With DFT (PBEsol), we obtain for atomic fluorine adsorbed on the (111) surface of Cu (copper) (#225) (unreconstructed vicinal (332), close-packed B-type steps (triangular microfacet), terrace width 11.7 Å, one F per 7.6 Å of step length, F at a step site bound to 1 step-edge Cu) (remark: not checked against measurements; on a coarse k-mesh; may be a saddle) an E − E(most stable step site) of 0.51 eV.
Calculations on atomic hydrogen adsorbed on the (0001) surface of Ru (elemental ruthenium) (#194) (unreconstructed, with the B step (close-packed, with a triangular microfacet), on the vicinal (01-19) surface with terraces 10.5 Å wide on average, between A and B steps in turn, one H per 8.1 Å of step, with H at the step, bonded to 1 Ru of the terrace, 2 Ru of the step's foot and 1 Ru of the step's edge) with DFT (PBEsol) (remark: not checked against measurements; on a coarse k-mesh; may be a saddle) yield an E − E(most stable step site) of 0.32 eV.